Task: estimate the r2SCAN result for Ti6SnSb (space group Amm2).
Answer: net moment 0.00 μB/atom

Task: estimate the r2SCAN result for La2CuInS5 (space group Cmc2_1).
Answer: quadrupole coupling size (In) 56.1 MHz and highest NQR line (In) 8.84 MHz

Task: estimate the r²SCAN+rVV10 result for Rb3Sc3TiS8 (space group R-3m).
Answer: field gradient Vzz (Rb) -9.00 ×10²¹ V/m², field gradient's asymmetry (Rb) 0.44, quadrupole coupling size (Rb) 29.0 MHz, highest NQR line (Rb) 15.0 MHz, field gradient Vzz (Sc) -0.68 ×10²¹ V/m² and field gradient's asymmetry (Sc) 0.94

Task: estimate the r2SCAN result for RhPtZn4Si2 (space group P-6m2).
Answer: colour CIELAB (L*) 73, colour CIELAB (a*) 1, colour CIELAB (b*) -5 and colour CIELAB (C*) 5

Q: What does r2SCAN give for K2HfTe3O12 (space group R-3m)?
A: The mean Bader basin volume (K) is 23.6 Å³, the mean Bader basin volume (Hf) is 9.8 Å³, the mean Bader basin volume (Te) is 8.3 Å³ and the mean Bader basin volume (O) is 15.5 Å³.

Task: estimate the r²SCAN+rVV10 result for AgS2Cl (space group C2/m).
Answer: electron mass (at 15° from the normal to the ab plane) 0.19 m_e, electron mass (along b) 0.39 m_e and electron mass (at 15° from a) 3.4 m_e

Task: estimate the r²SCAN+rVV10 result for TlHgCl3 (space group Pnma).
Answer: elastic constant (C44) 11.3 GPa, elastic constant (C55) 9.6 GPa and elastic constant (C66) 16.6 GPa

Task: estimate the r2SCAN result for Ta4GeP (space group P4/mcc).
Answer: states at the Fermi level per eV per atom of its element (Ta 5d) 0.67, states at the Fermi level per eV per atom of its element (Ge 4s) 0.008, states at the Fermi level per eV per atom of its element (Ge 4p) 0.11 and states at the Fermi level per eV per atom of its element (P 3p) 0.064